DFT results

MgIrSn3 [C2/m] by r²SCAN -> interband ε2 (3 eV) 20, interband ε2 (5 eV) 7.6
Ti2NbAl [No. 63] by r²SCAN -> interband ε2 (0.5 eV) 100, interband ε2 (0.75 eV) 67, interband ε2 (1 eV) 38, interband ε2 (1.25 eV) 28, interband ε2 (1.5 eV) 27, interband ε2 (2 eV) 24
Ho4Ni13C4 [Cmmm] by r²SCAN -> interband ε2 (0.5 eV) 73, interband ε2 (0.75 eV) 48, interband ε2 (1 eV) 34, interband ε2 (1.25 eV) 27, interband ε2 (1.5 eV) 23, interband ε2 (2 eV) 19
CaLa2RuC4 [No. 12] by r²SCAN -> interband ε2 (3 eV) 7.6, interband ε2 (5 eV) 5.5
WFeCo2 [No. 123] by r²SCAN -> interband ε2 (3 eV) 30, interband ε2 (5 eV) 8.7
HgPtCl5 [C2/c] by r2SCAN+rVV10 -> interband ε2 (3 eV) 2.8, interband ε2 (5 eV) 4.5
Sc3TaNb2C6 [No. 12] by r²SCAN -> interband ε2 (0.5 eV) 29, interband ε2 (0.75 eV) 34, interband ε2 (1 eV) 27, interband ε2 (1.25 eV) 22, interband ε2 (1.5 eV) 19, interband ε2 (2 eV) 16
TiFeRhGe [No. 216] by r²SCAN -> interband ε2 (0.5 eV) 40, interband ε2 (0.75 eV) 34, interband ε2 (1 eV) 26, interband ε2 (1.25 eV) 21, interband ε2 (1.5 eV) 19, interband ε2 (2 eV) 19
MnNi9Al2 [No. 123] by r²SCAN -> interband ε2 (3 eV) 12, interband ε2 (5 eV) 7.3
Sc4RuGa3 [No. 25] by r²SCAN -> interband ε2 (3 eV) 13, interband ε2 (5 eV) 8.9
Ba3Bi2ZnO9 [No. 164] by r²SCAN -> interband ε2 (3 eV) 1.5, interband ε2 (5 eV) 2.0
La3Y4S8 [C2/m] by r²SCAN -> interband ε2 (3 eV) 0.99, interband ε2 (5 eV) 4.1
Sc2HfAs2 [No. 127] by r²SCAN -> interband ε2 (0.5 eV) 44, interband ε2 (0.75 eV) 27, interband ε2 (1 eV) 18, interband ε2 (1.25 eV) 17, interband ε2 (1.5 eV) 16, interband ε2 (2 eV) 16
Mg4Pt2Au3 [No. 12] by r²SCAN -> interband ε2 (3 eV) 9.2, interband ε2 (5 eV) 4.6
La2Au3Al [No. 69] by r²SCAN -> interband ε2 (3 eV) 5.7, interband ε2 (5 eV) 7.4
Ta2TeS3 [Imm2] by r2SCAN+rVV10 -> interband ε2 (3 eV) 5.5, interband ε2 (5 eV) 11
SrCuZn3 [No. 63] by r²SCAN -> interband ε2 (0.5 eV) 75, interband ε2 (0.75 eV) 47, interband ε2 (1 eV) 39, interband ε2 (1.25 eV) 35, interband ε2 (1.5 eV) 28, interband ε2 (2 eV) 14
Y3HfZr2N6 [No. 12] by r²SCAN -> interband ε2 (3 eV) 1.7, interband ε2 (5 eV) 3.6
SrMgCuGe2 [No. 119] by r²SCAN -> interband ε2 (0.5 eV) 8.9, interband ε2 (0.75 eV) 9.3, interband ε2 (1 eV) 11, interband ε2 (1.25 eV) 9.5, interband ε2 (1.5 eV) 14, interband ε2 (2 eV) 14
TiTaCrRh [No. 99] by r²SCAN -> interband ε2 (3 eV) 19, interband ε2 (5 eV) 15
LaSc3 [Imm2] by r²SCAN -> interband ε2 (3 eV) 9.5, interband ε2 (5 eV) 4.4
NdCoSi3 [No. 107] by r²SCAN -> interband ε2 (0.5 eV) 41, interband ε2 (0.75 eV) 32, interband ε2 (1 eV) 22, interband ε2 (1.25 eV) 27, interband ε2 (1.5 eV) 36, interband ε2 (2 eV) 25
V6W5Ge [No. 71] by r²SCAN -> interband ε2 (0.5 eV) 79, interband ε2 (0.75 eV) 67, interband ε2 (1 eV) 60, interband ε2 (1.25 eV) 48, interband ε2 (1.5 eV) 37, interband ε2 (2 eV) 26
Ag2AuBi [No. 123] by r²SCAN -> interband ε2 (0.5 eV) 18, interband ε2 (0.75 eV) 17, interband ε2 (1 eV) 24, interband ε2 (1.25 eV) 27, interband ε2 (1.5 eV) 22, interband ε2 (2 eV) 14
Ba2Ag4Ga3Ge [No. 115] by r²SCAN -> interband ε2 (3 eV) 5.3, interband ε2 (5 eV) 5.4
PrCo2B2 [No. 139] by r²SCAN -> interband ε2 (3 eV) 8.6, interband ε2 (5 eV) 7.0
SrRhSn3 [I4mm] by r²SCAN -> interband ε2 (3 eV) 11, interband ε2 (5 eV) 7.7
MgHf2Ti [P4/mmm] by r²SCAN -> interband ε2 (0.5 eV) 41, interband ε2 (0.75 eV) 34, interband ε2 (1 eV) 34, interband ε2 (1.25 eV) 33, interband ε2 (1.5 eV) 48, interband ε2 (2 eV) 23
Heusler Ir2MnAl by r²SCAN -> interband ε2 (3 eV) 20, interband ε2 (5 eV) 11
BiMg2O4 [No. 12] by r²SCAN -> interband ε2 (3 eV) 2.2, interband ε2 (5 eV) 1.6
TaNbMo6 [No. 123] by r²SCAN -> interband ε2 (0.5 eV) 71, interband ε2 (0.75 eV) 35, interband ε2 (1 eV) 38, interband ε2 (1.25 eV) 37, interband ε2 (1.5 eV) 36, interband ε2 (2 eV) 25
CaAg4Al8Si [No. 99] by r²SCAN -> interband ε2 (0.5 eV) 93, interband ε2 (0.75 eV) 56, interband ε2 (1 eV) 33, interband ε2 (1.25 eV) 17, interband ε2 (1.5 eV) 12, interband ε2 (2 eV) 15